compound, space group, method, remark, enthalpy of mixing ΔH_mix from the R-3m end members AgInO2 and AgInS2 [meV atom⁻¹]
AgInSO, P2/m, SevenNet-l3i5 (machine-learned potential), doubtful: the cell and its end members may not have kept one structure, 96.10